First-principles data

CdCaOS (#186), in the CaCdOSe lattice by PBEsol => static dielectric constant 13.7
GaAgCs2Cl6 (#225) by PBEsol => calculated lowest direct band-gap energy E_dir 0.726 eV